Calculated properties

crystal & system & functional & remark & result \\
\hline
CHC* → C2* + H* on Al/Rh-terminated RhAl(110) & - & r2SCAN+rVV10//rev-vdW-DF2 & not checked against measurements & reaction energy (each species adsorbed separately) 0.06 eV \\
CH₃C(NH)NH₂* → CH₃C(N)NH₂* + H* on Al/Co-terminated CoAl(110) & - & rev-vdW-DF2 & not checked against measurements & reaction energy (each species adsorbed separately) -0.87 eV \\
splitting of surface-bound CH₃N(CH₃)NH into surface-bound N(CH₃)₂ and NH on the nitrogen-terminated (101̄1) face of the epsilon phase of TaN & - & rev-vdW-DF2 & not checked against measurements & reaction energy (each species adsorbed separately) -2.44 eV \\
clean W(110) surface & reaction Ti(NMe2)4 → C8H23N4Ti* + H* (by C-H scission; Ti(NMe2)4 = tetrakis(dimethylamido)titanium), 1.13 nm² supercell & optB88-vdW//r2SCAN+rVV10 & not checked against measurements & reaction energy (from the separated reactants to the adsorbed products) -3.96 eV \\
the reaction cyclo[C(CH2CH3)(O)CHCHCHCHCH]* + O* → cyclo[C(CH2CH3)(O)CCHCHCHCH]* + OH* on Mo(321) & - & RPBE//rev-vdW-DF2 & not checked against measurements & reaction energy (each species adsorbed separately) 0.73 eV \\
surface reaction Ti(N(CH₃)₂)Cl₂(ads) → TiCl₂(ads) + N(CH₃)₂(ads) on Al-terminated γ-TiAl(110) & - & rev-vdW-DF2 & this method puts whole depositions too far uphill & reaction energy (each species adsorbed separately) 0.31 eV \\
breakdown of CH₃CC already adsorbed on Si-terminated Mo₃Si(110) into CH₃C* and adsorbed C & - & RPBE//rev-vdW-DF2 & not checked against measurements & reaction energy (each species adsorbed separately) 0.94 eV \\
the reaction CHCHCHCCHCH* → CHCHCCH* + C2H2* on Ru(10-11) & - & r2SCAN+rVV10//rev-vdW-DF2 & not checked against measurements & reaction energy (each species adsorbed separately) -0.31 eV \\